DFT results

Calculations on WMoTi4C4 (#6) (+1.5% biaxial strain in the (001) plane, other dimensions held) with r2SCAN yield a frequency of the lowest Γ-point optical mode (negative values denote imaginary frequencies) of 123.1 cm⁻¹.